At the r²SCAN level, the Pd₃Rb₂Se₄(010) surface in No. 70 (d_slab = 5.5 Å) shows a mean NN distance of 2.622 Å, a slab thickness d between the centres of the outermost atoms of 3.883 Å and a shortest nearest-neighbor distance of 2.369 Å.